Q: What does PBE give for Sr2MgMoO6 (C2/m)?
A: The E_form is -2.64 eV per atom.

Task: estimate the r2SCAN+rVV10 result for K2CdRuCl6 (Fm-3m).
Answer: E_form -1.47 eV per atom

Q: What does r2SCAN give for hexagonal Os3TiHf9Si (P63/mmc)?
A: The E_form is -0.46 eV per atom.

Task: estimate the r2SCAN result for tetragonal BeCuNiSi (P4/nmm).
Answer: E_form -0.27 eV per atom